DFT results

1. uncovered (110) face of molybdenum, N atom (in C3H11AlN; bonded to 3 C and Al) of reacted AlH3(NMe3) (split into C3H11AlN (on Mo) and H (on Mo)), coverage 0.89 per nm²: RPBE ΔSCF on r2SCAN+rVV10 geometries (remark: not checked against measurements; other products may be lower; the hole is probably overscreened in this small cell) core-level N 1s binding-energy shift (relative to N bonded to 3 C and Al in gaseous AlH3(NMe3), after adding the adsorbate-free surface's work function) 0.03 eV